Crystal & System & Functional & Remark & Mean Cu-Cu coordination number & N_Cu-Zr (mean number of Zr around Cu) & N_Zr-Cu (mean number of Cu around Zr) & Mean Zr-Zr coordination number \\
\hline
Cu₅₀Zr₅₀ (amorphous) & non-spin-polarized, neighbour cutoff = sum of covalent radii + 0.45 Å & r²SCAN & a learned potential made the glass & 3.75 & 6.81 & 6.81 & 7.71 \\
Cu₆₀Zr₄₀ (amorphous) & non-spin-polarized, neighbour cutoff = sum of covalent radii + 0.45 Å & r²SCAN & a learned potential made the glass & 5.02 & 5.87 & 8.81 & 6.27 \\